First-principles data

At the HSE06 hybrid DFT level, HgCe in #221 (remark: doubtful: it includes the strain energy of another functional's geometry) shows a formation energy of -0.87 eV per atom.
At the HSEsol level, the (010) surface plane of Cu₂ThBa₂Se₅ in #12 (slab thickness = 6.3 Å) shows a computed band gap of 1.03 eV.